| Crystal | Symmetry | System | Functional | Result |
|---|---|---|---|---|
| La2Ni3IrSn4 | C222 | Ga incorporated on the Sn sublattice (Ga_Sn) (site 2 of 3), 1 of 12 replaced | HSE06 hybrid DFT | near-Fermi-level density of states (DOS, window half-width ≈ 0.4 eV) 0.504 states/eV per atom |
| Nb4VC2N3 | P3m1 | Co incorporated on the vanadium sublattice (Co_V), 1 of 4 replaced | r²SCAN+rVV10 | near-Fermi-level density of states (DOS, window half-width ≈ 0.4 eV) 0.372 states/eV per atom; spin polarisation in the vicinity of the Fermi level 1.44 %; highest spin moment of any atom 1.807 Bohr magnetons |